Simulation summary

crystal  case  method  remark  result
uncoated rutile-phase SnO2(110)  ordered monolayer of the carboxylic acid C12H25NO2 (R-COOH → RCOO* + H*, R = 11-aminoundecyl, H* on a surface anion)  BEEF-vdW on rev-vdW-DF2 geometries  not checked against measurements; sensitive to the slab's thickness; a small difference, which magnifies errors  incremental reaction energy per added molecule (2.33 → 3.11 nm⁻², negative if exothermic) -2.3 eV
clean Pt(111) single-crystal surface  ordered monolayer of the alcohol C4H10O (R-OH → RO* + ½ H2, R = butyl)  rev-vdW-DF2  not checked against measurements; a small difference, which magnifies errors  incremental reaction energy per added molecule (3.75 → 4.28 nm⁻², negative if exothermic) 0.6 eV; incremental reaction energy per added molecule (4.28 → 5.00 nm⁻², negative if exothermic) -0.1 eV
clean Al(111) single-crystal surface  ordered monolayer of the sulfonic acid C6H6O3S (R-SO3H → RSO3* + ½ H2, R = phenyl)  r²SCAN+rVV10 on rev-vdW-DF2 geometries  not checked against measurements; a thicker slab binds a little more weakly; a small difference, which magnifies errors  incremental reaction energy per added molecule (3.63 → 4.15 nm⁻², negative if exothermic) -2.5 eV; incremental reaction energy per added molecule (4.15 → 4.84 nm⁻², negative if exothermic) -2.5 eV
clean Rh(111) single-crystal surface  ordered monolayer of the thiol C12H10S (R-SH → RS* + ½ H2, R = biphenyl-4-yl)  BEEF-vdW on rev-vdW-DF2 geometries  not checked against measurements; a small difference, which magnifies errors  incremental reaction energy per added molecule (3.22 → 4.02 nm⁻², negative if exothermic) -1.6 eV; incremental reaction energy per added molecule (4.02 → 4.60 nm⁻², negative if exothermic) -0.1 eV
bare rutile TiO2(110)  ordered monolayer of the phosphonic acid C7H9O3P (R-PO(OH)2 → RPO3H* + H*, R = benzyl, H* on a surface anion)  optB88-vdW on rev-vdW-DF2 geometries  not checked against measurements; sensitive to the slab's thickness; a small difference, which magnifies errors; at one density or more, not every molecule is bonded to the surface; at one density or more, protons moved, so the layer isn't quite the equation's product  incremental reaction energy per added molecule (3.49 → 5.23 nm⁻², negative if exothermic) -1.2 eV
bare GaN(10-10)  ordered monolayer of the thiol C6H6S (R-SH → RS* + H*, R = phenyl, H* on a surface anion)  optB88-vdW on rev-vdW-DF2 geometries  not checked against measurements; a small difference, which magnifies errors  incremental reaction energy per added molecule (2.43 → 3.04 nm⁻², negative if exothermic) -2.4 eV; incremental reaction energy per added molecule (3.04 → 4.06 nm⁻², negative if exothermic) -3.0 eV
bare tetragonal W2N(001), of the β-Mo2N type  ordered monolayer of the thiol C12H26S (R-SH → RS* + ½ H2, R = dodecyl)  rev-vdW-DF2  not checked against measurements; the uncoated surface has a lower, rebuilt form; a small difference, which magnifies errors  incremental reaction energy per added molecule (3.64 → 5.46 nm⁻², negative if exothermic) -3.1 eV
Si(110) surface whose outermost atoms are each bonded to one terminal H  ordered monolayer of the alkene C10H20 (Si-H* + R-CH=CH2 → Si-CH2CH2R*, R = octyl)  optB88-vdW on rev-vdW-DF2 geometries  not checked against measurements; a small difference, which magnifies errors  incremental reaction energy per added molecule (3.19 → 4.79 nm⁻², negative if exothermic) -2.2 eV
bare tetragonal SrTiO3(001), TiO2-ended  ordered monolayer of the phosphonic acid C12H27O3P (R-PO(OH)2 → RPO3H* + H*, R = dodecyl, H* on a surface anion)  optB88-vdW on rev-vdW-DF2 geometries  not checked against measurements; a small difference, which magnifies errors; at one density or more, a proton has passed between the heads, so the equation gives their average form  incremental reaction energy per added molecule (3.30 → 4.95 nm⁻², negative if exothermic) -2.7 eV
pristine TiN(100)  ordered monolayer of the alcohol C4H10O (R-OH → RO* + ½ H2, R = butyl)  rev-vdW-DF2  not checked against measurements; a small difference, which magnifies errors  incremental reaction energy per added molecule (3.20 → 3.74 nm⁻², negative if exothermic) -1.3 eV; incremental reaction energy per added molecule (3.74 → 4.48 nm⁻², negative if exothermic) -1.4 eV
pristine RuO2(110)  ordered monolayer of the phosphonic acid C4H11O3P (R-PO(OH)2 → RPO3H* + H*, R = butyl, H* on a surface anion)  optB88-vdW on rev-vdW-DF2 geometries  not checked against measurements; r2SCAN+rVV10's magnetism here may be an artefact; a small difference, which magnifies errors; at one density or more, a proton has passed between the heads, so the equation gives their average form; at one density or more, without spin, though the layer may be magnetic  incremental reaction energy per added molecule (2.55 → 3.40 nm⁻², negative if exothermic) -1.9 eV
pristine AlN(10-10)  ordered monolayer of the sulfonic acid C18H38O3S (R-SO3H → RSO3* + H*, R = octadecyl, H* on a surface anion)  optB88-vdW on rev-vdW-DF2 geometries  not checked against measurements; a small difference, which magnifies errors  incremental reaction energy per added molecule (2.59 → 3.24 nm⁻², negative if exothermic) -7.3 eV; incremental reaction energy per added molecule (3.24 → 4.32 nm⁻², negative if exothermic) -5.1 eV
bare Au(111)  ordered monolayer of the thiol C11H24OS (R-SH → RS* + ½ H2, R = 11-hydroxyundecyl)  BEEF-vdW on rev-vdW-DF2 geometries  not checked against measurements; without the metal adatoms that real thiolates bind; without the herringbone reconstruction; a small difference, which magnifies errors  incremental reaction energy per added molecule (3.92 → 4.58 nm⁻², negative if exothermic) -0.8 eV; incremental reaction energy per added molecule (4.58 → 5.49 nm⁻², negative if exothermic) 0.2 eV
bare CoSi2(111), ending in a Si-Co-Si trilayer  ordered monolayer of the carboxylic acid C13H26O2 (R-COOH → RCOO* + ½ H2, R = dodecyl)  r²SCAN+rVV10 on rev-vdW-DF2 geometries  not checked against measurements; a small difference, which magnifies errors; at one density or more, includes a rearrangement of the surface  incremental reaction energy per added molecule (4.10 → 5.47 nm⁻², negative if exothermic) 0.6 eV
clean α-Al2O3(0001) surface  ordered monolayer of the carboxylic acid C12H24O2 (R-COOH → RCOO* + H*, R = undecyl, H* on a surface anion)  rev-vdW-DF2  not checked against measurements; a small difference, which magnifies errors  incremental reaction energy per added molecule (2.56 → 3.41 nm⁻², negative if exothermic) -3.3 eV
bare β-Ga2O3(010)  ordered monolayer of the alcohol C18H38O (R-OH → RO* + H*, R = octadecyl, H* on a surface anion)  r²SCAN+rVV10 on rev-vdW-DF2 geometries  not checked against measurements; the uncoated surface has a lower, rebuilt form; a small difference, which magnifies errors; at one density or more, includes a rearrangement of the surface  incremental reaction energy per added molecule (1.46 → 2.91 nm⁻², negative if exothermic) -3.1 eV
bare Ag(111)  ordered monolayer of the thiol C11H24OS (R-SH → RS* + ½ H2, R = 11-hydroxyundecyl)  r²SCAN+rVV10 on rev-vdW-DF2 geometries  not checked against measurements; without the metal adatoms that real thiolates bind; a small difference, which magnifies errors  incremental reaction energy per added molecule (3.97 → 4.63 nm⁻², negative if exothermic) -1.8 eV; incremental reaction energy per added molecule (4.63 → 5.56 nm⁻², negative if exothermic) -1.7 eV
pristine RuAl(110)  ordered monolayer of the alcohol C8H18O (R-OH → RO* + ½ H2, R = octyl)  rev-vdW-DF2  not checked against measurements; r2SCAN+rVV10's magnetism here may be an artefact; a small difference, which magnifies errors  incremental reaction energy per added molecule (3.19 → 3.99 nm⁻², negative if exothermic) -1.9 eV; incremental reaction energy per added molecule (3.99 → 5.32 nm⁻², negative if exothermic) -1.4 eV
clean Ir(111) single-crystal surface  ordered monolayer of the alcohol C8H18O (R-OH → RO* + ½ H2, R = octyl)  r²SCAN+rVV10 on rev-vdW-DF2 geometries  not checked against measurements; a thicker slab probably binds a little more strongly; a small difference, which magnifies errors  incremental reaction energy per added molecule (3.93 → 4.49 nm⁻², negative if exothermic) -0.1 eV; incremental reaction energy per added molecule (4.49 → 5.24 nm⁻², negative if exothermic) -0.9 eV
clean Cu(110) single-crystal surface  ordered monolayer of the phosphonic acid C18H39O3P (R-PO(OH)2 → RPO3H* + ½ H2, R = octadecyl)  BEEF-vdW on rev-vdW-DF2 geometries  not checked against measurements; a thicker slab binds a little more weakly; a small difference, which magnifies errors  incremental reaction energy per added molecule (3.19 → 3.72 nm⁻², negative if exothermic) -2.4 eV; incremental reaction energy per added molecule (3.72 → 4.46 nm⁻², negative if exothermic) -2.1 eV
clean Mo(110) single-crystal surface  ordered monolayer of the amine C6H7N (R-NH2 → RNH2*, R = phenyl)  rev-vdW-DF2  not checked against measurements; a small difference, which magnifies errors; at one density or more, a ring has leant over, and binds through its carbons  incremental reaction energy per added molecule (3.58 → 4.09 nm⁻², negative if exothermic) 0.3 eV